- wurtzite gallium nitride (P6₃mc, No. 186), arsenic–gallium complex (As_{N}–Gaᵢ), charge +1, atom: N with 4 Ga at 1.97 Å, 2.8 Å from the defect: r2SCAN ΔSCF (remark: such values missed their lab check) N 1s binding energy shift with respect to the pristine bulk 0.45 eV, initial-state term of ΔE_B(N 1s) (defective minus perfect crystal) 0.57 eV, screening contribution to the N 1s binding-energy shift with respect to the pristine crystal -0.12 eV
- α-cristobalite SiO2(101) with 4.9 Si-CH3 per nm², N atom (in C4H12N2Sn, which has no bond to the surface; bonded to 2 C and Sn; one of 2 alike) of reacted Sn(NMe2)4 (split into C7H21N3Sn (with CH3 from the slab, with no bond to the surface) and C2H6N (on Si)), coverage 0.61 per nm²: r2SCAN ΔSCF on r2SCAN+rVV10 geometries (remark: not checked against measurements; other products may be lower) XPS chemical shift of N 1s relative to nitrogen bonded to 2 C and Sn in gaseous tetrakis(dimethylamino)tin -1.38 eV, N 1s BE shift (initial-state only, vs. N bound to 2 C and Sn in TDMASn gas) -0.76 eV, final-state (screening) part of the N 1s shift (relative to N bonded to 2 C and Sn in gaseous Sn(NMe2)4) -0.62 eV
- beta-silicon nitride, boron–hydrogen complex (B_{Si}–Hᵢ), charge 0, atom: N with 1 H at 1.01 Å and 2 Si at 1.71 Å, 1.0 Å from the defect: r2SCAN ΔSCF (remark: such values missed their lab check) ΔE_B(N 1s) relative to the same site in the perfect lattice 0.00 eV, N 1s XPS chemical shift vs. the mean of all nitrogen sites in the defect-free crystal -0.31 eV, N 1s BE shift due to initial-state effects, relative to the same lattice site in the pristine bulk -0.21 eV, final-state contribution to the N 1s core-level shift relative to the same site in the perfect crystal 0.21 eV
- H/Ru(0001) (1 ML, fcc hollow), N atom (in C8H25MoN4; bonded to 2 C and Mo; N-C 1.45 Å, N-Mo 1.97 Å; one of 2 alike) of reacted Mo(NMe2)4 (turned into C8H25MoN4 (with H from the slab, on Ru)), coverage 0.99 per nm²: r2SCAN ΔSCF on r2SCAN+rVV10 geometries (remark: not checked against measurements; other products may be lower) core-level N 1s binding-energy shift (relative to N bonded to 2 C and Mo in gaseous Mo(NMe2)4, after adding the adsorbate-free surface's work function) 0.19 eV, initial-state part of the N 1s shift (relative to N bonded to 2 C and Mo in gaseous Mo(NMe2)4, after adding the adsorbate-free surface's work function) 2.34 eV, final-state (screening) part of the N 1s shift (relative to N bonded to 2 C and Mo in gaseous Mo(NMe2)4, after adding the adsorbate-free surface's work function) -2.15 eV
- pristine molybdenum (110) substrate, N atom (in C6H18N3Ti; bonded to 2 C and Ti) of the adsorbed product of the step Ti(NMe2)4 → Ti(NMe2)3* + NMe2*, coverage 0.89 per nm²: r2SCAN ΔSCF on r2SCAN+rVV10 geometries (remark: not checked against measurements; the product may have lower forms; the hole is probably overscreened in this small cell) Fermi-referenced N 1s BE plus the adsorbate-free surface's work function, minus the 1s BE of nitrogen bonded to 2 C and Ti in gas-phase TDMAT -0.17 eV, final-state (screening) part of the N 1s shift (relative to N bonded to 2 C and Ti in gaseous Ti(NMe2)4, after adding the adsorbate-free surface's work function) -1.81 eV
- hydroxylated (1̄11) face of monoclinic-phase HfO₂ bearing 2.3 terminal and 2.3 bridging OH groups per square nanometer, N atom (bonded to 2 C and Zr; one of 2 alike) of intact adsorbed Zr(NMe2)4, coverage 0.76 per nm²: r2SCAN ΔSCF on r2SCAN+rVV10 geometries (remark: not checked against measurements; at best metastable, as a reacted form is lower) N 1s BE shift vs. N bonded to 2 C and Zr in TDMAZ vapor -0.17 eV, initial-state component of the N 1s chemical shift with respect to nitrogen bonded to 2 C and one Zr in gaseous tetrakis(dimethylamino)zirconium 0.74 eV, final-state (screening) part of the N 1s shift (relative to N bonded to 2 C and Zr in gaseous Zr(NMe2)4) -0.91 eV
- Si(100)-p(2×2) (clean, buckled dimers), N atom (in C9H24HfN3; bonded to 2 C and Hf, and to Si of the surface) of the adsorbed product of the step Hf(NEtMe)4 → Hf(NEtMe)3* + NEtMe*, coverage 0.85 per nm²: PBEsol ΔSCF on r2SCAN+rVV10 geometries (remark: not checked against measurements; the product may have lower forms) ΔBE(N 1s) relative to N bonded to 2 C and 1 Hf in Hf(NEtMe)4(g) 1.50 eV
- hydroxyl-terminated bixbyite In₂O₃(111) with 3.4 bridging OH groups per square nanometer, N atom (in C9H24HfN3; bonded to 2 C and Hf; accepting an H bond from O) of the adsorbed product of the step O-H* + Hf(NEtMe)4 → O-Hf(NEtMe)3* + HNEtMe, coverage 0.56 per nm²: HSE06 ΔSCF on r2SCAN+rVV10 geometries (remark: not checked against measurements; the product may have lower forms; less sure, as electrons probably drifted into a level that the hole pulls down) ΔBE(N 1s) relative to N bonded to 2 C and 1 Hf in Hf(NEtMe)4(g) -0.94 eV
- Si3N4 on the polar faces of GaN, N atom (bonded to 1 H at 1.03 Å, 2 Si at 1.83 to 1.88 Å and 1 Ga at 1.99 Å; 3.0 Å from the defect's centre; 1.0 Å into the amorphous Si3N4 from the interface at the Ga face (0001) of GaN) at an N vacancy (charge -1; 3.7 Å into the amorphous Si3N4 from the interface at the Ga face (0001) of GaN) in a stack: r2SCAN ΔSCF on HSE06 geometries (remark: atoms' shifts narrowly missed their lab check; one small model of the interface; includes a wider rearrangement of the stack; atoms move off their sites) N 1s CLS vs. the same atom with the defect absent -0.54 eV
- Si₃N₄ capped with SiO₂, N atom (bonded to 4 Si at 1.76 to 1.98 Å; 1.9 Å from the defect's centre; 3.5 Å into the amorphous Si3N4 from the interface) at a Si dangling bond (backed by two N and one O) (charge +1; 1.9 Å into the amorphous Si3N4 from the interface) in a stack: HSE06 ΔSCF (remark: atoms' shifts narrowly missed their lab check; one small model of the interface) E_B − ⟨E_B⟩ for N 1s (average taken inside the amorphous Si₃N₄ without the defect) 2.16 eV
- pristine α-Al₂O₃(0001), N atom (bonded to 2 C and Si, and to Al of the surface) of intact adsorbed SiMe3(NMe2), coverage 0.73 per nm²: PBEsol ΔSCF on r2SCAN+rVV10 geometries (remark: not checked against measurements) XPS chemical shift of N 1s with respect to N bonded to 2 C and one Si in gaseous (dimethylamino)trimethylsilane 1.13 eV